First-principles data

crystal; space group; system; expt.; method; result
InSeI; P3m1; -; InSeI (tetragonal, I41/a): density = 4.69 g/cm³ (experimental density, not X-ray); optB86b-vdW; "calculated density 5.13 g/cm³; energy relative to competing phases 28 meV/atom"
thiogallate-type CdAl2S4; -; -; density = 3.06 g/cm³ (thiogallate); DFT-r2SCAN; "calculated density 3.07 g/cm³; energy relative to competing phases -41 meV/atom"
Na3CoC3O3; P-62m; -; -; DFT-r2SCAN; "calculated density 2.31 g/cm³; energy relative to competing phases 401 meV/atom; atomisation energy per atom 4.68 eV per atom"
NaPH2S4; P2_1; -; -; r2SCAN+rVV10; "calculated density 1.95 g/cm³; atomisation energy per atom 3.19 eV per atom"
La4O4Se3; Amm2; -; density = 6.1 g/cm³ (single crystal, X-ray diffraction); DFT-r2SCAN; "calculated density 6.11 g/cm³; energy relative to competing phases -37 meV/atom; atomisation energy per atom 6.28 eV per atom"
Rb3ReNCl5; P1; -; -; rev-vdW-DF2; "calculated density 3.74 g/cm³; energy relative to competing phases 101 meV/atom"
Sr2ZnMoN4; P2_1/m; -; -; BEEF-vdW; calculated density 5.32 g/cm³
KIrCdH6; R3m; -; -; vdW-DF3-opt2; "calculated density 5.06 g/cm³; energy relative to competing phases -13 meV/atom"
Al2WO6; R3; -; -; r2SCAN+rVV10; "calculated density 6.07 g/cm³; atomisation energy per atom 6.46 eV per atom"
Li2BeSe2; Ibam; -; -; r2SCAN+rVV10; "calculated density 3.28 g/cm³; energy relative to competing phases 86 meV/atom; atomisation energy per atom 3.65 eV per atom"
La3Ir4Ge13; Pm-3n; -; -; DFT-r2SCAN; "calculated density 9.20 g/cm³; energy relative to competing phases 105 meV/atom; atomisation energy per atom 5.05 eV per atom; total DOS at the Fermi energy 0.37 per eV per atom"
Na2Ba4O4(O2); R3m; -; -; DFT-r2SCAN; "calculated density 5.18 g/cm³; energy relative to competing phases 48 meV/atom; atomisation energy per atom 4.47 eV per atom"
Nb3Os; Fm-3m; -; Nb3Os (Pm-3n): density = 11.59 g/cm³; DFT-r2SCAN; "calculated density 11.65 g/cm³; energy relative to competing phases 17 meV/atom; atomisation energy per atom 7.15 eV per atom; total DOS at the Fermi energy 0.46 per eV per atom"
Rb2Te5; C2/m; -; -; r2SCAN+rVV10; "calculated density 4.94 g/cm³; energy relative to competing phases -19 meV/atom; atomisation energy per atom 2.67 eV per atom"
BeAs2; I4_122; -; -; r2SCAN+rVV10; "calculated density 4.91 g/cm³; energy relative to competing phases 244 meV/atom; atomisation energy per atom 3.33 eV per atom"
BaZn2Cl6; P2; -; -; r2SCAN+rVV10; "calculated density 3.28 g/cm³; energy relative to competing phases 33 meV/atom; atomisation energy per atom 3.42 eV per atom"
Nb5B8S2; P-3m1; -; -; r2SCAN+rVV10; "calculated density 6.15 g/cm³; atomisation energy per atom 6.91 eV per atom; total DOS at the Fermi energy 0.22 per eV per atom"
ScZr; P-6m2; -; -; DFT-r2SCAN; "calculated density 4.72 g/cm³; energy relative to competing phases 33 meV/atom; atomisation energy per atom 4.83 eV per atom; total DOS at the Fermi energy 1.26 per eV per atom"
TaReC2; P-6m2; -; -; DFT-r2SCAN; "calculated density 15.28 g/cm³; energy relative to competing phases 150 meV/atom; atomisation energy per atom 7.91 eV per atom; total DOS at the Fermi energy 0.09 per eV per atom"
LiMg2Au; Fm-3m; -; -; DFT-r2SCAN; "calculated density 6.02 g/cm³; energy relative to competing phases -37 meV/atom; atomisation energy per atom 2.60 eV per atom; total DOS at the Fermi energy 0.31 per eV per atom"
AlSCl; Pmn21; -; AlSCl (orthorhombic): density = 1.87 g/cm³; r2SCAN+rVV10; "calculated density 2.23 g/cm³; energy relative to competing phases 7 meV/atom; atomisation energy per atom 4.23 eV per atom"
LiBa4Sb3O12; Im-3m; -; -; DFT-r2SCAN; "calculated density 6.61 g/cm³; energy relative to competing phases -41 meV/atom; atomisation energy per atom 4.95 eV per atom"
CuCoO2; P63/mmc; -; -; r2SCAN+U; "calculated density 6.54 g/cm³; energy relative to competing phases -10 meV/atom"
Ti5N4H; R-3m; -; -; DFT-r2SCAN; "calculated density 5.22 g/cm³; energy relative to competing phases 23 meV/atom; atomisation energy per atom 6.16 eV per atom; total DOS at the Fermi energy 0.54 per eV per atom"
YSn4O(PO4)3; P6_3; -; -; r2SCAN+rVV10; "calculated density 4.94 g/cm³; energy relative to competing phases 84 meV/atom; atomisation energy per atom 5.41 eV per atom"
LiTlO2; R-3m; -; -; DFT-r2SCAN; "calculated density 8.47 g/cm³; energy relative to competing phases 35 meV/atom; atomisation energy per atom 3.55 eV per atom"
Sr2Tl5In; Amm2; -; -; DFT-PBEsol; "calculated density 9.45 g/cm³; total DOS at the Fermi energy 0.54 per eV per atom"
Be10P2Se7; P4_2/nmc; -; -; r2SCAN+rVV10; "calculated density 3.85 g/cm³; energy relative to competing phases 3 meV/atom; atomisation energy per atom 4.19 eV per atom"
Rh2AlSi2; P-3m1; -; -; DFT-r2SCAN; "calculated density 6.68 g/cm³; energy relative to competing phases 84 meV/atom; atomisation energy per atom 5.49 eV per atom; total DOS at the Fermi energy 0.25 per eV per atom"
Na2Ca2LuSbF12; P3; spin-unpolarized; -; DFT-r2SCAN; "calculated density 4.91 g/cm³; atomisation energy per atom 4.92 eV per atom"
LiPt2; Fd-3m; -; -; DFT-PBE; "calculated density 12.83 g/cm³; energy relative to competing phases 52 meV/atom; atomisation energy per atom 4.66 eV per atom; total DOS at the Fermi energy 0.36 per eV per atom"
LiPt2Zn; Fm-3m; -; -; DFT-r2SCAN; "calculated density 14.39 g/cm³; atomisation energy per atom 4.24 eV per atom; total DOS at the Fermi energy 0.28 per eV per atom"